Formula & Case & Method & Remark & Result \\
\hline
the gas-phase reaction Cu(OiPr) → CuH + Me2CO & - & ωB97M(2)//PBE0-D3(BJ) & not checked against measurements & one-step activation enthalpy at 298 K 97.2 kJ mol⁻¹ \\
the gas-phase oxidative addition Rh(MeCp) + HI → RhH(MeCp)I & - & PBE0-D3(BJ)//ωB97X-D3(BJ) & the same calculation in ωB97M-V missed its lab check on activation energies & enthalpy of activation at 298 K (triplet pathway, from separated reactants) -74.1 kJ mol⁻¹ \\
the gas-phase reaction CH3NC(CH3)NCH2 → CH3NCCH2 + CH2NH & - & PBE0-D3(BJ) & the same calculation in ωB97M-V missed its lab check on main-group barriers & ΔH‡(298 K), single step 298.8 kJ mol⁻¹; entropy of activation at 298 K and 1 bar for a single step 7 J/(mol K) \\
gas-phase reaction MoO2Br2 + cyclo[NHSiH2NHSiH2] → MoO2(NHSiH2NHSiH2Br)Br & second reactant: a molecular model of a silazane ring of two Si; surface modeled: silicon nitride & ωB97M-V//ωB97X-D3(BJ) & not checked against measurements; a structure keeps a stray imaginary mode & ΔH‡(298 K) relative to separated reactants on the singlet surface -5.0 kJ mol⁻¹ \\
the gas-phase reaction SbH2(NEt2) → SbH + HNEt2 & - & CCSD(T)//PBE0-D3(BJ) & not checked against measurements; the products need a change of spin & one-step activation enthalpy at 298 K 156.0 kJ mol⁻¹ \\
the gas-phase reaction GeMe3(OiPr) → GeHMe3 + Me2CO & - & ωB97M(2)//PBE0-D3(BJ) & not checked against measurements & one-step activation enthalpy at 298 K 252.3 kJ mol⁻¹ \\
gas-phase oxidative addition of HCl to W(CO)$_{5}$ to form WHCl(CO)$_{5}$ & - & r2SCAN-D4//ωB97X-D3(BJ) & the same calculation in ωB97M-V missed its lab check on activation energies & ΔH‡(298 K) relative to separated reactants on the singlet surface -29.3 kJ mol⁻¹ \\
the gas-phase ligand exchange MoCl4 + SiH2Cl2 → MoHCl3 + SiHCl3 & - & ωB97M-V//ωB97X-D3(BJ) (ωB97X-V for some structures) & not checked against measurements & enthalpy of activation at 298 K (triplet pathway, from separated reactants) 85.0 kJ mol⁻¹ \\
gas-phase reaction Ge(NMe2)2 → GeH(NMe2) + MeN=CH2 & - & ωB97M-V//PBE0-D3(BJ) & not checked against measurements & one-step activation enthalpy at 298 K 156.7 kJ mol⁻¹; Gibbs free energy of activation at 298 K and 1 bar (one step) 155 kJ mol⁻¹; Gibbs free energy of activation at 500 K and 1 bar (one step) 154 kJ mol⁻¹; Gibbs free energy of activation at 700 K and 1 bar (one step) 153 kJ mol⁻¹ \\
gas-phase reaction Ru(EtCp)Me(CO)2 + SiH4 → Ru(EtCp)H(CO)2 + SiH3Me & - & ωB97M(2)//PBE0-D3(BJ) & not checked against measurements; oxidative addition wasn't searched & single-step enthalpy of the transition state relative to separated reactants at 298 K 229.7 kJ mol⁻¹ \\
gas-phase reaction Ru(cyclo[CHCHCHCHN])(EtCp) + SiH(NH2)3 → RuH(cyclo[CHCHCHCHN]) + Si(NH2)3(cyclo[C(CH2CH3)CHCHCHCH]) & second reactant: a molecular model of a hydride on nitride; surface modeled: silicon nitride & r2SCAN-D4//ωB97X-D3(BJ) & not checked against measurements; the saddle lies below the separated products; another of the model's groups binds in the highest saddle, which may lie too low & ΔH‡(298 K) relative to separated reactants on the singlet surface 190.0 kJ mol⁻¹ \\
gas-phase reaction SnMe(NMe2)3 + H2O → Sn(NMe2)3(OH) + CH4 & - & ωB97M-V//PBE0-D3(BJ) & not checked against measurements; the barrier from the reactants' complex may be much higher & single-step enthalpy of the transition state relative to separated reactants at 298 K 129.8 kJ mol⁻¹; ΔG‡ (298 K, 1 bar), one step, relative to separated reactants 178 kJ mol⁻¹; ΔG‡ (500 K, 1 bar), one step, relative to separated reactants 210 kJ mol⁻¹; ΔG‡ (700 K, 1 bar), one step, relative to separated reactants 241 kJ mol⁻¹ \\
the gas-phase protolysis In(CH3)3 + HI → In(CH3)2I + CH4 & - & PBE0-D3(BJ)//ωB97X-D3(BJ) & the same calculation in ωB97M-V missed its lab check on activation energies & ΔH‡(298 K) relative to separated reactants on the singlet surface -4.0 kJ mol⁻¹ \\
gas-phase reaction Pd(acac)2 + HF → PdF(acac) + Hacac & acac: acetylacetonato & ωB97M(2)//PBE0-D3(BJ) & not checked against measurements; the saddle lies below the separated products; the barrier from the reactants' complex may be much higher & single-step enthalpy of the transition state relative to separated reactants at 298 K 71.7 kJ mol⁻¹ \\
vapor-phase ligand metathesis of SiH(CH$_{3}$)$_{3}$ with SiH$_{2}$Cl$_{2}$ giving SiHCl(CH$_{3}$)$_{2}$ and SiH$_{2}$ClCH$_{3}$ & - & r2SCAN-D4//ωB97X-D3(BJ) & not checked against measurements & ΔH‡(298 K) relative to separated reactants on the singlet surface 218.6 kJ mol⁻¹ \\
gas-phase reaction Pt(CH3)3Cp → Pt(CH3)Cp + C2H6 & - & RPBE//PBE0-D3(BJ) & the same calculation in ωB97M-V missed its lab check on main-group barriers & ΔH‡(298 K), single step 175.9 kJ mol⁻¹ \\
gas-phase ligand exchange Mo((CH3)3CN)2(N(CH3)2)2 + Si2H6 → MoH((CH3)3CN)2(N(CH3)2) + CH3N(CH3)SiH2SiH3 & - & PW6B95-D3(BJ)//ωB97X-D3(BJ) & not checked against measurements & ΔH‡(298 K) relative to separated reactants on the singlet surface 30.4 kJ mol⁻¹ \\
the gas-phase reaction NbF5 + H2O → NbF4(OH) + HF & - & PBE0-D3(BJ) & not checked against measurements; the saddle lies below the separated products; the barrier from the reactants' complex may be much higher & single-step enthalpy of the transition state relative to separated reactants at 298 K 9.1 kJ mol⁻¹; entropic term ΔS‡ of the one-step barrier at 298 K and 1 bar, measured from separated reactants -143 J/(mol K) \\
gas-phase reaction MoH2Cp2 + SiH3OSiOSiH3 → MoH(SiH(OSiH3)2)Cp2 & second reactant: a molecular model of a twofold Si, which is a silylene; surface modeled: silica & ωB97M-V//ωB97X-D3(BJ) & not checked against measurements & ΔH‡(298 K) relative to separated reactants on the singlet surface 9.3 kJ mol⁻¹ \\
the gas-phase ligand exchange Si(CH3)4 + Si2H6 → SiH(CH3)3 + CH3SiH2SiH3 & - & PW6B95-D3(BJ)//ωB97X-D3(BJ) & not checked against measurements & ΔH‡(298 K) relative to separated reactants on the singlet surface 281.4 kJ mol⁻¹ \\
gas-phase reaction BiH2Cl → BiH + HCl & - & r2SCAN-D4//ωB97M-V & not checked against measurements; the products need a change of spin & one-step activation enthalpy at 298 K 135.4 kJ mol⁻¹ \\
gas-phase reaction MoOCl4 + cyclo[OSiH2OSiH2] → MoO(OSiH2OSiH2Cl)Cl3 & second reactant: a molecular model of a siloxane ring of two Si; surface modeled: silica & PBE0-D3(BJ)//ωB97X-D3(BJ) & not checked against measurements & ΔH‡(298 K) relative to separated reactants on the singlet surface -28.9 kJ mol⁻¹ \\
gas-phase oxidative addition MoCp2 + NH3 → MoH(NH2)Cp2 & - & PW6B95-D3(BJ)//ωB97X-D3(BJ) & the same calculation in ωB97M-V missed its lab check on activation energies & ΔH‡(298 K) relative to separated reactants on the singlet surface 59.4 kJ mol⁻¹ \\
gas-phase reaction Al(CH3CH(CH2)CH3)2(EtCp) → AlH(CH3CH(CH2)CH3)(EtCp) + CH3C(CH2)CH3 & - & ωB97M(2)//PBE0-D3(BJ) & the same calculation in ωB97M-V missed its lab check on main-group barriers & ΔH‡(298 K), single step 142.3 kJ mol⁻¹ \\
the gas-phase reaction Pt(MeCp)(CH3)3 → Pt(CH3)2 + cyclo[C(CH3)CH(CH3)CHCHCH] & - & CCSD(T)//PBE0-D3(BJ) & the same calculation in ωB97M-V missed its lab check on main-group barriers & ΔH‡(298 K), single step 189.1 kJ mol⁻¹ \\
gas-phase silylation Cu(acac)2 + Si2H6 → Cu(SiH3)(acac) + SiH3OC(CH3)(CHC(CH3)(O)) & acac: acetylacetonate & PBE0-D3(BJ)//ωB97X-D3(BJ) & not checked against measurements & ΔH‡ (298 K, doublet path, vs. separated reactants) 115.5 kJ mol⁻¹ \\
the gas-phase reaction AlHMe2 → AlMe + CH4 & - & ωB97M-V//PBE0-D3(BJ) & not checked against measurements & one-step activation enthalpy at 298 K 313.4 kJ mol⁻¹; Gibbs free energy of activation at 298 K and 1 bar (one step) 314 kJ mol⁻¹; Gibbs free energy of activation at 500 K and 1 bar (one step) 313 kJ mol⁻¹; Gibbs free energy of activation at 700 K and 1 bar (one step) 312 kJ mol⁻¹ \\
gas-phase reaction SiH2(NHtBu)2 + H2O → SiH2(NHtBu)(OH) + tBuNH2 & - & CCSD(T)//PBE0-D3(BJ) & not checked against measurements; the barrier from the reactants' complex may be much higher & single-step enthalpy of the transition state relative to separated reactants at 298 K 75.7 kJ mol⁻¹ \\
the gas-phase reaction SiH3(OPh) → SiH2 + phenol & - & CCSD(T)//PBE0-D3(BJ) & not checked against measurements & one-step activation enthalpy at 298 K 328.9 kJ mol⁻¹ \\
the gas-phase reaction AlBr3 + HF → AlFBr2 + HBr & - & r2SCAN-D4//PBE0-D3(BJ) & not checked against measurements; the saddle lies below the separated products; the reactants first form a complex; the barrier from the reactants' complex may be much higher & single-step enthalpy of the transition state relative to separated reactants at 298 K -51.6 kJ mol⁻¹ \\
gas-phase reaction Si(CH3)3(NHSi(CH3)3) + SiH3NHSiH3 → Si(CH3)3(N(SiH3)2) + Si(CH3)3(NH2) & second reactant: a molecular model of an imide bridge; surface modeled: silicon nitride & PW6B95-D3(BJ)//ωB97X-D3(BJ) & not checked against measurements & ΔH‡(298 K) relative to separated reactants on the singlet surface 127.5 kJ mol⁻¹ \\
gas-phase reaction Ge(OtBu)4 + H2O → Ge(OH)(OtBu)3 + tBuOH & - & PBE0-D3(BJ) & not checked against measurements; the barrier from the reactants' complex may be much higher & single-step enthalpy of the transition state relative to separated reactants at 298 K 78.2 kJ mol⁻¹; entropic term ΔS‡ of the one-step barrier at 298 K and 1 bar, measured from separated reactants -157 J/(mol K) \\